First-principles data

[DD-r2SCAN] β-Ga2O3, carbon-on-oxygen substitution paired with an oxygen vacancy, 3-fold Ga-coordinated O site (mean distance 1.91 Å) and 4-fold Ga-coordinated O site (mean distance 2.01 Å), total magnetic moment 1 μB for q = +1 and 0 μB for q = 0, metastable configuration for q = +1 (remark: one charge is never the lowest (negative U); such values missed their lab check): emission width at 0 K (electron capture at charge +1) = 0.57 eV
[PBEsol ΔSCF on r2SCAN+rVV10 geometries] bare monoclinic HfO2(-111), C atom (in C3H9OSi; bonded to 3 H and Si; C-Si 1.88 Å) of reacted SiMe3(OH) (split into C3H9OSi (on Hf) and H (on O)), coverage 0.76 per nm² (remark: not checked against measurements; other products may be lower): core-level C 1s binding-energy shift (relative to C bonded to 3 H and Si in gaseous SiMe3(OH)) = -0.87 eV
[harmonic transition-state theory on rev-vdW-DF2] the reaction CHCHCHC* → CCHCHC* + H* on Rh(100) (remark: this method missed its lab check on barriers): log10 of the forward rate constant in s⁻¹ (200 °C) = 11.2, log10 of the forward rate constant in s⁻¹ (300 °C) = 11.6, log10 of the forward rate constant in s⁻¹ (400 °C) = 12.0, log10 of the backward rate constant in s⁻¹ (300 °C, per site at unit coverages) = 6.7
[HSE06 (partly with r2SCAN force constants) + T-matrix and Boltzmann transport] 2H-AlN, nickel-on-aluminum substitution, charge state -1, 2 unpaired electrons, free-carrier scattering neglected, defect concentration 1 × 10²⁰ cm⁻³ (remark: the same calculation in r2SCAN missed its lab check on dopants that give free carriers; the defect's scattering is probably a little low; leaves out scattering by the defect's spin or reorientation; from a small supercell, whose images affect the defect strongly; the force constants are rough): mean phonon-defect scattering rate from the force-constant change alone (2 THz) = 4.7 ns⁻¹, mean phonon-defect scattering rate from the force-constant change alone (3 THz) = 49 ns⁻¹, mean phonon-defect scattering rate from the force-constant change alone (4 THz) = 180 ns⁻¹, mean phonon-defect scattering rate from the force-constant change alone (6 THz) = 90 ns⁻¹, mean phonon-defect scattering rate from the force-constant change alone (8 THz) = 82 ns⁻¹, mean phonon-defect scattering rate from the force-constant change alone (12 THz) = 60 ns⁻¹
[r2SCAN+rVV10] polar orthorhombic (Pca21) Hf0.5Zr0.5O2 with Ba on 3.12% of the cation sites and compensating vacancies on 1.56% of the O sites, (001) layer under equibiaxial strain of 0%, one Zr16Hf15BaO63 special quasi-random cell, domain-wall-free polarization reversal through the tetragonal phase (remark: the tetragonal structure is no minimum here, so the path may pass by others): mean travel of the anions relative to the cations = 0.512 Å, effective charge of an anion over its travel = -1.97 e
[PBEsol] layered hexagonal (held flat) Al0.67Sc0.33N with C on 4.17% of the anion sites and O on 4.17% of the anion sites, zero pressure, one Al32Sc16C2N44O2 SQS (remark: not checked against measurements): lattice constant a = 3.429 Å, lattice constant c = 4.312 Å
[PBEsol on HSE06 geometries] sinoite (Si2N2O), fluorine-on-oxygen substitution paired with a phosphorus-on-silicon substitution, -1 charge state, S = 1/2, symmetry close to C1 (remark: this charge is never the stable one): net spin on all the F atoms = 0.00 electrons, net spin on all the N atoms = 0.28 electrons, net spin on all the O atoms = 0.09 electrons, net spin on all the P atoms = 0.41 electrons, net spin on all the Si atoms = 0.22 electrons
[ωB97X-D3(BJ)] transition state of the gas-phase protolysis MoHCp2F + HF → MoCp2F2 + H2, on the singlet surface: Mo-H distance (breaking bond) = 2.34 Å, Mo-H Mayer bond order (breaking bond) = 0.24, H-F distance (breaking bond) = 1.59 Å, H-F Mayer bond order (breaking bond) = 0.09, Mo-F distance (forming bond) = 2.62 Å, Mo-F Mayer bond order (forming bond) = 0.32
[ωB97M-V//ωB97X-D3(BJ)] gas-phase dissociation LaPhCl2⁺ (rearranged) → LaCl2⁺ + Ph (remark: not checked against measurements): dissociation energy at 0 K = 1.85 eV
[LAK on r2SCAN geometries] amorphous In-Ga-Zn oxide (In:Ga:Zn = 2:1:3), O atom (bonded to 1 In and 3 Zn; 3.30 Å from the defect) at an O vacancy (charge 0; the missing O was bonded to 3 In and 1 Zn; nearest metals Zn at 1.9 Å, In at 1.9 Å, In at 2.1 Å, In at 2.3 Å and Ga at 3.3 Å) (remark: such values missed their lab check; a learned potential made the glass): quadrupole coupling C_Q of ¹⁷O = -1.17 MHz
[DD-r2SCAN] 4H-SiC in P6_3mc, No. 186, nitrogen-on-carbon substitution paired with a silicon vacancy, hexagonal C site plus cubic (k) Si site, M(q = 0) = 1 μ_B, M(q = -1) = 2 μ_B (remark: may be a broken-symmetry spin state; such values missed their lab check): vertical emission energy if radiative (electron capture at charge 0) = 1.57 eV, vertical photoionization energy (electron release from charge -1) = 2.14 eV, vertical emission energy if radiative (hole capture at charge -1) = 1.36 eV, vertical photoionization energy (hole release from charge 0) = 1.94 eV
[RPBE] Mo diffusion along the coincidence interface of Rh(111) with Al-terminated α-Al2O3(0001), matched at 3:1 surface cells, rotated by 30°, Al2O3 strained by -2.2% and -2.2% (remark: the same calculation in r2SCAN missed its lab check; an idealized interface; the cell's two interfaces act on each other across the thin layer): segregation energy from its most stable site in bulk Rh (negative if bound) = -0.28 eV
[HSE06 on r2SCAN geometries] amorphous Ga-Zn mixed oxide with a molar Ga-to-Zn ratio of 1:1, O atom (bonded to 2 Ga and 1 Zn; 3.20 Å from the defect) at an O vacancy (charge 0; the missing O was bonded to 1 Ga and 2 Zn; nearest metals Ga at 1.5 Å, Zn at 1.6 Å, Zn at 1.8 Å, Zn at 2.9 Å and Zn at 3.8 Å) (remark: such values missed their lab check; a learned potential made the glass): quadrupole coupling C_Q of ¹⁷O = 5.26 MHz
[rev-vdW-DF2 with HSE06 band edges] GaAl3P4 in P-43m, No. 215, gadolinium-on-gallium substitution, ordered structure, atoms exchanged with the bulk elements (remark: not converged with the cell's size; the guest's 4f shell is frozen; not checked against measurements): formation energy with Fermi level in mid gap = -0.04 eV, most stable charge with Fermi level in mid gap = 0.00 e
[PBEsol on HSE06 geometries] rutile GeO2 in P4_2/mnm, No. 136, fluorine-on-oxygen substitution paired with a nitrogen-on-oxygen substitution, charge +1, spin 1/2, about C2v symmetry, nucleus: Ge with 5 O at 1.86 to 1.88 Å and 1 N at 1.97 Å, 1.97 Å from the atom with the most spin (remark: the isotropic part lacks core polarization): isotropic ⁷³Ge hyperfine coupling a = 11.6 MHz, axial ⁷³Ge hyperfine coupling b (A∥ = a + 2b) = 0.30 MHz
[HSE06 on r2SCAN geometries] crystalline GaAs (F-43m) containing 6.25 Hf_Ga impurities per hundred Ga sites (1.4×10²¹ cm⁻³), non-SOC calculation, ordered array of neutral impurities, host at its undoped r2SCAN lattice constants (remark: not checked against measurements): mean energy of the third-lowest majority-spin Hf d level in the conduction band (above the valence band edge) = 2.27 eV, bottom of the third-lowest majority-spin Hf d level in the conduction band (above the valence band edge) = 2.27 eV, top of the third-lowest majority-spin Hf d level in the conduction band (above the valence band edge) = 2.27 eV, filling of the third-lowest majority-spin Hf d level in the conduction band = 0.0 %, share on Hf of the third-lowest majority-spin Hf d level in the conduction band = 39 %